Simulation summary

| Crystal | Symmetry | Case | Method | Remark | Result |
|---|---|---|---|---|---|
| Nb2FeBa3O9 | P-3m1 | - | HSE06 | - | largest spin moment on one atom 3.696 μB |
| AuFeF6 | R-3 | ε_biax = -0.8% in the (10-10) plane | r2SCAN | - | largest spin moment on one atom 3.993 μB; energy relative to the unstrained cell 0.337 meV/atom; mean in-plane stress, positive in tension -0.498 GPa |
| NiBa3O4 | R-3c | uniaxially strained by +1.2% along [11-20] | HSEsol | - | largest spin moment on one atom 1.480 μB; energy relative to the unstrained cell 0.861 meV/atom; uniaxial stress, positive in tension 1.257 GPa |
| VAlGaInAs4 | Pm | [100] axis strained by +2.4%, remaining dimensions unchanged | r2SCAN+D3(BJ) | - | largest spin moment on one atom 1.932 μB; energy relative to the unstrained cell 4.827 meV/atom; uniaxial stress, positive in tension 2.653 GPa |
| NiPdBr6 | R-3 | - | LDA+U | not the ground state | largest spin moment on one atom 1.540 μB |
| ZnMnBaF6 | P312 | - | LDA+U | - | largest spin moment on one atom 4.533 μB |
| LiPr2O3H | Immm | - | mBEEF | - | largest spin moment on one atom 1.903 μB |
| V2ZrS4Se2 | P-3m1 | - | HISS | - | largest spin moment on one atom 1.757 μB |
| LiCo2GaS4 | I-42m | - | PBEsol+SOC | - | largest spin moment on one atom 2.046 μB; largest orbital moment on one atom, in size 0.153 μB |
| CrBaF6 | R-3m | ε_biax = +1% in the (0001) plane | r2SCAN | - | largest spin moment on one atom 1.783 μB; energy relative to the unstrained cell 1.177 meV/atom; mean in-plane stress, positive in tension 1.226 GPa |
| VMgCaI6 | P312 | ε_biax = -1% in the (0001) plane | r2SCAN+D3(BJ) | - | largest spin moment on one atom 2.783 μB; energy relative to the unstrained cell 1.220 meV/atom; mean in-plane stress, positive in tension -0.557 GPa |
| GaRuBa2O6 | Fm-3m | - | HSE06 | not the ground state | largest spin moment on one atom 1.787 μB |
| AuTiCl6 | P-1 | keeping the ZrAuCl6 lattice | r2SCAN | - | largest spin moment on one atom 0.403 μB |
| PtMnF6 | R-3 | - | r2SCAN+rVV10 | - | largest spin moment on one atom 4.359 μB |
| Fe2SrO6 | P-31m | keeping the SrRu2O6 lattice | PBEsol0 | - | largest spin moment on one atom 2.967 μB |
| Mn3Te4 | R-3m | - | rev-vdW-DF2+SOC | - | largest spin moment on one atom 3.957 μB; largest orbital moment on one atom, in size 0.055 μB |